Calculated properties

* freestanding Hf0.5Zr0.5O2 membrane with (101) faces and 8 cation layers, derived from the polar oIII polymorph (Pca2_1), P along c, Hf and Zr ordered on alternate planes, adsorption of 1 × (F⁻ on the positive side, H⁺ on the negative side) per 37 Å²: PBEsol on r²SCAN+rVV10 geometries (remark: not checked against measurements) γ_surf (mean of both faces, relative to the crystal and free HF at 0 K) 1.10 J/m², E_form from bulk monoclinic P21/c and free molecular HF at 0 K 370.3 meV per cation, polymorph energy of the bulk from which the slab was cut, measured from the monoclinic (P21/c) bulk 55.2 meV per cation, reaction energy relative to the bare film per pair of charges added to the surfaces, with uptake of HF (negative if favorable) -3.373 eV
* a free-standing (010) film of 6 cation layers cut from monoclinic (P21/c) HfO2, with 1 × (O replaced by NH) on each face per 26 Å² cell: r²SCAN+rVV10 (remark: not checked against measurements) γ_surf (mean of both faces, relative to the crystal and free NH3 and H2O at 0 K) 2.45 J/m², ΔE vs. bulk m-phase (P21/c) and free NH3 and H2O at 0 K 671.4 meV per cation, substitution energy relative to the clean slab, per O replaced by NH, with NH3 as reactant and H2O as by-product (negative if exothermic) 1.075 eV
* freestanding ZrO2 membrane with (111) faces and 5 cation layers, derived from the polar oIII polymorph (Pca2_1), polar axis along c, under +3% biaxial strain, 1 OH⁻ adsorbed on the positive surface and 1 H⁺ on the negative surface per 49 Å² cell: one-shot HSE06 on r²SCAN+rVV10 orbitals and geometries (remark: not checked against measurements) γ_surf (mean of both faces, relative to the equally strained crystal and free H2O at 0 K) 1.04 J/m², energy relative to the bulk monoclinic (P21/c) phase without strain and free H2O at 0 K 437.5 meV per cation, ΔE_bulk of the parent crystal at the same strain vs. the strain-free m-phase (P21/c) 122.0 meV per cation, reaction energy relative to the bare film per pair of charges added to the surfaces, with uptake of H2O (negative if favorable) -1.394 eV